DFT results

r2SCAN + T-matrix and Boltzmann transport run on GaN, Zn_Ga defect, direction-averaged, q = -1, n_def = 1e20 cm⁻³, carrier-phonon scattering not included (remark: this method missed its lab check on dopants that give free carriers; the defect's scattering is probably a little low) finished: lattice thermal conductivity κL at 300 K including only the force-constant perturbation of the defect = 181 W/m-K
PBEsol (partly with r2SCAN force constants) + T-matrix and Boltzmann transport run on 4H-SiC in P63mc, Pt on C's site, 4H polytype, quasi-cubic (k) C site, neutral, 1e20 defects/cm³, averaged over directions (remark: the same calculation in r2SCAN missed its lab check; from a small supercell, whose images affect the defect strongly) finished: κ_lat at 300 K with the defects modeled as pure mass disorder = 124 W/m-K, lattice thermal conductivity κL at 300 K including only the force-constant perturbation of the defect = 199 W/m-K
r2SCAN + T-matrix and Boltzmann transport run on Si, F_Si defect, charge state +1, off-center F, free-carrier scattering neglected (remark: this method missed its lab check on dopants that give free carriers; rough, as it's largely extrapolated to long waves; rough, as an atom is too loosely held to be harmonic) finished: κph (T = 300 K, n_def = 1 × 10²¹ cm⁻³) = 13.7 W/m-K
HSE06 (partly with r2SCAN force constants) + T-matrix and Boltzmann transport run on zinc-blende GeSi in F-43m, Cr on Ge's site, ordered model, neutral, 2 unpaired electrons, 1e20 defects/cm³ (remark: the same calculation in r2SCAN missed its lab check; leaves out scattering by the defect's spin or reorientation; from a small supercell, whose images affect the defect strongly; the real, disordered material conducts heat much less well) finished: lattice contribution to thermal conductivity at 300 K including boundary scattering with Lb = 20 nm = 8.02 W/m-K, lattice contribution to thermal conductivity at 300 K including boundary scattering with Lb = 100 nm = 16.6 W/m-K, lattice contribution to thermal conductivity at 300 K including boundary scattering with Lb = 1000 nm = 30.3 W/m-K
r2SCAN + T-matrix and Boltzmann transport run on zinc-blende InAs in F-43m, B on In's site, neutral (remark: this method missed its lab check; the host's gap nearly or wholly closes in this functional) finished: kL (300 K, defect conc. 1e17 cm⁻³) = 24.2 W/m-K, κph (T = 300 K, n_def = 1 × 10¹⁸ cm⁻³) = 24.0 W/m-K, phonon thermal conductivity at 300 K and a defect density of 1 × 10¹⁹ cm⁻³ = 22.2 W/m-K, lattice thermal conductivity (LTC) with 1 × 10^20 defects/cm^3 at T = 300 K = 15.1 W/m-K, κph (T = 300 K, n_def = 1 × 10²¹ cm⁻³) = 6.60 W/m-K
PBEsol (partly with r2SCAN force constants) + T-matrix and Boltzmann transport run on beta-Si3N4 in P63/m, S on N's site, 2c (on the threefold axis) N site, charge +1, no free-carrier scattering, 1e20 defects/cm³, averaged over directions (remark: the same calculation in r2SCAN missed its lab check on dopants that give free carriers; the defect's scattering is probably a little low; this method makes the pure crystal's conductivity far too high) finished: lattice contribution to thermal conductivity at 300 K including boundary scattering with Lb = 20 nm = 18.4 W/m-K, lattice contribution to thermal conductivity at 300 K including boundary scattering with Lb = 100 nm = 37.7 W/m-K, lattice contribution to thermal conductivity at 300 K including boundary scattering with Lb = 1000 nm = 68.6 W/m-K
r2SCAN + T-matrix and Boltzmann transport run on cubic BAs in F-43m, Ti on B's site, neutral, 1 unpaired electron, Ti relaxed off the site, like an interstitial beside a vacancy, 1e20 defects/cm³ (remark: this method missed its lab check; leaves out scattering by the defect's spin or reorientation; rough, as its electronic state depends on the k-points) finished: lattice contribution to thermal conductivity at 300 K including boundary scattering with Lb = 20 nm = 13.2 W/m-K, lattice contribution to thermal conductivity at 300 K including boundary scattering with Lb = 100 nm = 24.1 W/m-K, lattice contribution to thermal conductivity at 300 K including boundary scattering with Lb = 1000 nm = 35.7 W/m-K
r2SCAN + T-matrix and Boltzmann transport run on AlN, Mg_i defect, direction-averaged, q = +2, n_def = 1e20 cm⁻³, carrier-phonon scattering not included (remark: this method missed its lab check on dopants that give free carriers; the defect's scattering is probably a little low) finished: lattice contribution to thermal conductivity at 300 K including boundary scattering with Lb = 20 nm = 26.1 W/m-K, lattice contribution to thermal conductivity at 300 K including boundary scattering with Lb = 100 nm = 54.2 W/m-K, lattice contribution to thermal conductivity at 300 K including boundary scattering with Lb = 1000 nm = 106 W/m-K